Calculated properties

Compound; Case; Theory; Remark; Computed Γ-point band gap (72-atom sheet supercell) [eV]
complex of one NH₃ molecule with a free-standing hexagonal BN monolayer whose pore (one missing six-atom ring) is lined by 6 H atoms, one per rim atom; at the transition state for passing through; r2SCAN+rVV10; "the gas bonds to the opening on its way, and may stay there; the molecule can also react with the sheet"; 4.80